First-principles data

Bi$_{4}$Ba$_{8}$OF$_{2}$ [I4/mmm, No. 139], conduction electrons
functional: r²SCAN + spin-orbit coupling
remark: The undoped crystal's own electrons and holes change the coefficient by 10 μV/K or more up to 10¹⁹ per cm³ at 300 K, up to 10²⁰ at 600 K and up to 10²⁰ at 900 K, and the second set's often at heavier doping and lower temperature too. Those values, of which some even have their sign reversed, hang on the gap, and on giving electrons and holes the same relaxation time. r2SCAN usually makes a gap too narrow. HSE06 gives these bands a gap of 0.38 eV
(S²σ/τ)_max at T = 300 K: 2.3 ×10¹⁰ W/(m K² s)
(S²σ/τ)_max at T = 600 K: 4.0 ×10¹⁰ W/(m K² s)
(S²σ/τ)_max at T = 900 K: 8.5 ×10¹⁰ W/(m K² s)

MoW$_{2}$Se$_{4}$S$_{2}$ [P3m1, No. 156], holes
functional: r²SCAN + spin-orbit coupling
remark: The undoped crystal's own electrons and holes change the coefficient by 10 μV/K or more up to 10¹⁸ per cm³ at 600 K and up to 10¹⁹ at 900 K, and the second set's often at heavier doping and lower temperature too. Those values, of which some even have their sign reversed, hang on the gap, and on giving electrons and holes the same relaxation time. r2SCAN usually makes a gap too narrow. HSE06 gives these bands a gap of 0.84 eV
maximum PF/τ at 600 K with a Seebeck coefficient of at least 100 μV/K in magnitude: 9.2 ×10¹⁰ W/(m K² s)

BiF$_{5}$ [I4/m, No. 87], holes
functional: HSE06 + spin-orbit coupling
remark: The holes are so heavy that they may hop rather than move in bands, which the calculation assumes
(S²σ/τ)_max at T = 300 K: 30 ×10¹⁰ W/(m K² s)
(S²σ/τ)_max at T = 600 K: 32 ×10¹⁰ W/(m K² s)
(S²σ/τ)_max at T = 900 K: 29 ×10¹⁰ W/(m K² s)

ordered W$_{0.5}$Mo$_{0.5}$S$_{2}$ [P$\bar{3}$m1, No. 164], conduction electrons
functional: HSE06 + spin-orbit coupling
maximum PF/τ at 300 K with a Seebeck coefficient of at least 100 μV/K in magnitude: 12 ×10¹⁰ W/(m K² s)

κ-Ga$_{2}$O$_{3}$ [Pna2$_{1}$, No. 33], holes
functional: HSE06 + spin-orbit coupling
remark: The holes are so heavy that they may hop rather than move in bands, which the calculation assumes
(S²σ/τ)_max at T = 300 K: 8.4 ×10¹⁰ W/(m K² s)
(S²σ/τ)_max at T = 600 K: 9.6 ×10¹⁰ W/(m K² s)
(S²σ/τ)_max at T = 900 K: 10 ×10¹⁰ W/(m K² s)

KAs$_{4}$O$_{6}$N$_{3}$ [P6/mmm, No. 191], conduction electrons
functional: HSE06 + spin-orbit coupling
(S²σ/τ)_max at T = 300 K: 5.0 ×10¹⁰ W/(m K² s)

TeSe [P1], electrons
functional: r²SCAN + spin-orbit coupling
remark: The undoped crystal's own electrons and holes change the coefficient by 10 μV/K or more up to 10¹⁸ per cm³ at 600 K and up to 10¹⁹ at 900 K, and the second set's often at heavier doping and lower temperature too. Those values hang on the gap, and on giving electrons and holes the same relaxation time. r2SCAN usually makes a gap too narrow. HSE06 gives these bands a gap of 0.86 eV
maximum PF/τ at 600 K with a Seebeck coefficient of at least 100 μV/K in magnitude: 39 ×10¹⁰ W/(m K² s)

CaKF$_{3}$ [Pnma, No. 62], holes
functional: HSE06 + spin-orbit coupling
remark: The holes are so heavy that they may hop rather than move in bands, which the calculation assumes
(S²σ/τ)_max at T = 300 K: 13 ×10¹⁰ W/(m K² s)
(S²σ/τ)_max at T = 600 K: 14 ×10¹⁰ W/(m K² s)
(S²σ/τ)_max at T = 900 K: 14 ×10¹⁰ W/(m K² s)

Sr2Te3O8 [C2/c], holes
functional: HSE06 + spin-orbit coupling
remark: The holes are so heavy that they may hop rather than move in bands, which the calculation assumes
(S²σ/τ)_max at T = 600 K: 2.9 ×10¹⁰ W/(m K² s)
(S²σ/τ)_max at T = 900 K: 3.2 ×10¹⁰ W/(m K² s)

Ba3SiO [Imma], holes
functional: HSE06 + spin-orbit coupling
(S²σ/τ)_max at T = 300 K: 7.1 ×10¹⁰ W/(m K² s)
(S²σ/τ)_max at T = 600 K: 25 ×10¹⁰ W/(m K² s)
(S²σ/τ)_max at T = 900 K: 48 ×10¹⁰ W/(m K² s)

Ba5Ta2O9(O2) [C2/c], holes
functional: r²SCAN + spin-orbit coupling
(S²σ/τ)_max at T = 300 K: 5.3 ×10¹⁰ W/(m K² s)
(S²σ/τ)_max at T = 600 K: 6.5 ×10¹⁰ W/(m K² s)
(S²σ/τ)_max at T = 900 K: 5.7 ×10¹⁰ W/(m K² s)

V$_{2}$Ba$_{2}$O$_{7}$ [P$\bar{1}$, No. 2], holes
functional: r²SCAN + spin-orbit coupling
remark: The holes are so heavy that they may hop rather than move in bands, which the calculation assumes
(S²σ/τ)_max at T = 300 K: 2.3 ×10¹⁰ W/(m K² s)
(S²σ/τ)_max at T = 600 K: 2.2 ×10¹⁰ W/(m K² s)